DFT results

Compound; Space group; System; Functional; Remark; Result
Ge3Si3N8; #44; +0.75% uniaxial strain parallel to [100]; PBE; -; "harmonic average of the effective mass of holes over crystal directions 0.765 m_e; energy difference ΔE with respect to the unstrained lattice 0.826 meV/atom; uniaxial stress σ (positive in tension) 3.691 GPa"
InGaO3; #155; -; r2SCAN; doubtful; harmonic average of the effective mass of holes over crystal directions 2.521 m_e